We ran HSE06+D3(BJ) on 1T-Se2Sn (under uniaxial strain of +2.25% in the [1-100] direction, other dimensions fixed) and found that its calculated band gap is 1.23 eV. In the lab, unstrained Se2Sn (P-3m1) shows a band gap of 1.03 eV.